DFT results

At the rVV10+SOC level, a (001) slab of Cl3K2Tl (Immm) (film 20.0 angstroms in thickness) shows an E_surf of 0.37 J/m².
At the PET-MAD-S 1.6 (machine-learned potential) level, Sb substituting for Se (site 1 of 2) in a sheet of ReSeTe (1 in 12) shows a substitutional energy of 1.06 eV.